Computed values

We ran vdW-DF2 on Pd_Co (next to 4 Co and 8 Ni) in WCo3Ni4 [I4/mmm] (substituted fraction x = 1/12) and found that its average DOS within approximately ±0.4 eV of the Fermi level is 1.162 states/eV per atom, its spin polarisation near the Fermi level is -29.38 %, its total spin magnetic moment of the cell is 14.69 μB and its largest single-site spin moment (m_max) is 1.623 μB.

When a sheet of Re2SSeTe2 [P-1] (1 layer) is calculated with rVV10, the conduction band minimum below the vacuum level is 4.08 eV.

We ran hybrid DFT (HSE06) on V_S^0 in Pd2AgS3 [P-3m1] (36-atom simulation cell, with respect to the elemental phases) (remark: doubtful: it includes the strain energy of another functional's geometry) and found that its ΔEf is 1.29 eV.

We ran DFT-LDA on the (100) surface of PtPd6Au2 [C2/m] (12.5 Å film) (remark: doubtful: it includes the strain energy of another functional's geometry) and found that its surface energy σ is 2.18 J/m2.

When As_S (next to 2 Mo and 1 W) in W2TiMoS8 [Pmm2] (substituted fraction x = 1/32) is calculated with DFT (PBEsol) (remark: doubtful: it includes the strain energy of another functional's geometry), the substitution energy is 2.11 eV.

When the (100) surface of BaSrAu4 [Immm] (9.5 Å film) is calculated with PET-OMat-S (machine-learned potential), the surface energy σ is 0.57 J/m2.

When Mo substituting for Hf (site 1 of 3) in Hf5C4N [C2/m] (1 in 15) is calculated with hybrid DFT (HSE06), the average DOS within approximately ±0.4 eV of the Fermi level is 0.142 states/eV per atom.

When Zr_Hf^0 in HfZrSnN [P-6m2] (32-atom simulation cell, with respect to the elemental phases) is calculated with hybrid DFT (HSE06) (remark: doubtful: it includes the strain energy of another functional's geometry), the ΔEf is -0.32 eV.

When RbSrCl3(100) surface [Pnma] (7.9 Å thick) is calculated with HISS, the conduction band minimum below the vacuum level is 1.78 eV.

We ran hybrid DFT (HSE06) on ordered InTe0.4Se0.2S0.4(11-20) surface [R-3m] (8.3 Å thick) (remark: doubtful: it includes the strain energy of another functional's geometry) and found that its surface energy σ is 0.15 J/m2.

We ran MGGAC on Be12Fe [I4/mmm] and found that its average DOS within approximately ±0.4 eV of the Fermi level is 0.176 states/eV per atom.

We ran WC on RhPt2Ge4(010) surface [C2/m] (5.0 Å thick) and found that its workfunction is 4.59 eV.

When HfAsP [P4/nmm] is calculated with r²SCAN+SOC, the average DOS within approximately ±0.4 eV of the Fermi level is 0.307 states/eV per atom.

When Mg2FeO4 [I41/amd] is calculated with DFT (r2SCAN), the average DOS within approximately ±0.4 eV of the Fermi level is 0.386 states/eV per atom, the spin polarisation near the Fermi level is 99.99 % and the largest single-site spin moment (m_max) is 3.320 μB.

When Hf_Al^0 in HfAuAl [F-43m] (48-atom simulation cell, with respect to the elemental phases) is calculated with PET-OMat-S (machine-learned potential), the ΔEf is 2.78 eV.

When BaMgLaBiO5 [Imm2] is calculated with WC (remark: doubtful), the average electron effective mass is 1.05 m_0.